First-principles data

r2SCAN run on LuCo₂Ge₂ [I4/mmm] finished: ε_2 at 3 eV excluding the intraband (Drude) term = 12, ε_2 at 5 eV excluding the intraband (Drude) term = 8.2
r2SCAN run on Ta₂MoCo [P4/mmm] finished: real part of the dielectric function at 633 nm = 9.0, imaginary permittivity ε″ at 633 nm = 31